| compound | symmetry | system | functional | remark | ionization energy [eV] | expt. |
|---|---|---|---|---|---|---|
| cubic C(110) slab | Fd-3m | 3.8 Å film with H-terminated surfaces | DFT-PBEsol | - | 3.84 | - |
| SnO2 | P3121 | (0001) surface, 8.5 Å film | HSE06@PBE | - | 8.94 | SnO2 (P42/mnm): ionisation energy = 7.9 eV (valence band maximum relative to vacuum) |
| Bi3SbSe3Te3 | - | sheet | DFT-HSE06 | doubtful | 5.82 | - |
| monoclinic Bi3SbTe6 | Cm | 2D form, thickness of 2 layers | r²SCAN+D3(BJ) | doubtful | 5.13 | - |
| Bi2ScSbSe2Te4 | - | neutral Te vacancy (next to 1 Sb and 2 Sc) in a sheet, 20-atom cell | DFT-HSE06 | - | 5.25 | - |
| α-Cl2Mg | - | 2D form, thickness 1 layer | PBE+D3(BJ) | - | 8.24 | - |
| GaN(10-10) slab | - | 5.6 Å slab | DFT (LDA) | - | 6.06 | GaN (P63mc): ionisation energy = 7.5 eV (p-type; sum of electron affinity and band gap) |
| LuO3Sc | - | (001)-oriented film, ca. 12 Å thick, in the ordered crystal's own setting | PW91 | - | 5.95 | - |
| HfSe2 | - | 2D form | DFT-PBEsol | - | 5.46 | - |
| zinc-blende MgSe(110) slab | F-43m | 6.3 Å slab | DFT-PBEsol | - | 5.96 | - |
| ordered In0.75Ga0.25Se | - | 2D form | DFT-HSE06 | doubtful | 6.50 | - |
| BaH2 | Pnma | (010) surface, 8.2 Å film | PBE0 | - | 4.58 | - |
| BiIn | - | (110)-oriented film, film thickness ~10 Å | PW91 | - | 4.23 | - |
| InGaP2 | P3m1 | (11-20) surface, 8.0 Å film | revPBE+D3(BJ) | - | 5.34 | - |
| NaBiF4 | R-3m | (11-20) surface, 6.2 Å film | DFT-PBE | - | 6.47 | - |
| rhombohedral Ga2S3(11-20) slab | R-3 | 9.3 Å slab | r²SCAN+rVV10 | doubtful: the cells may differ in a second way, such as a distortion that only some of them made, so their differences needn't come from the stated change | 6.56 | - |
| wurtzite GaSb(11-20) slab | - | 10.7 Å slab | DFT (LDA) | - | 4.87 | GaSb (F-43m): ionisation energy = 4.76 eV |
| monoclinic Ge2N4Si(010) slab | P21/m | 6.0 Å slab | DFT-PBEsol | - | 6.24 | - |
| trigonal GaS3Sc | P3m1 | 2D form, thickness 1 layer | DFT-HSE06 | doubtful | 5.51 | - |
| tetragonal ordered Sc0.75Ga0.25N(100) slab | I4/mmm | 6.7 Å slab | DFT-r2SCAN | - | 3.96 | - |
| B3AlN4 | P3m1 | (11-20) surface, 5.4 Å film | DFT-PBEsol | - | 5.54 | - |
| orthorhombic tridymite (O2Si) | C2221 | (110) surface plane, 4.4 Å slab | revPBE+D3(BJ) | - | 8.27 | O2Si (amorphous): ionisation energy = 9.4 eV |
| trigonal ordered AlP0.5As0.5(11-20) slab | P3m1 | 7.9 Å slab | PBE+D2 | - | 5.65 | - |
| AlH3 | Pnnm | (010) surface, 11.0 Å film | HSE03 | - | 6.82 | - |